Simulation summary

TiRhCu2 (space group I4/mmm) was studied in HSE06 (remark: doubtful: it includes the strain energy of another functional's geometry), where its formation energy equals -0.45 eV/atom.
Li2CdGeSe2Te2 (space group Fmm2, #42) was studied in PBEsol+D3 (remark: without LO-TO splitting), where its highest zone-center phonon frequency equals 447 cm-1.
LaLuCu2O2S2 (space group P4mm, #99) was studied in HSE06, where its lowest optical phonon at the zone centre (negative if imaginary) equals 44.87 cm⁻¹.
Within HSE06, Ca4As2ClI (space group R-3m, #166) is found to have a theoretical smallest direct gap of 2.381 eV, a hole mass (harmonic mean over directions) of 0.599 m_e, a shear modulus (Hill average) of 18.73 GPa, a Young's modulus (Hill average) of 47.25 GPa, an elastic constant C11 of 69.13 GPa and an elastic constant C12 of 22.94 GPa.
CaMg2Pt2 (space group I4/mmm) was studied in SCAN, where its formation energy equals -0.96 eV/atom.
Ag2AuZn3 (space group R-3m) was studied in PBEsol, where its volume equals 15.6 Å³/atom.
D019 Ti3Sn (space group P6_3/mmc, #194) was studied in PET-OMat-S (machine-learned potential), where its formation energy equals -0.31 eV/atom.
Zn4SeS2Te (space group I-4, #82) was studied in HSE06 (remark: doubtful: it includes the strain energy of another functional's geometry), where its energy of mixing from Zn4Se3Te and Zn4S3Te in the I-42m structure equals -1.178 meV/atom.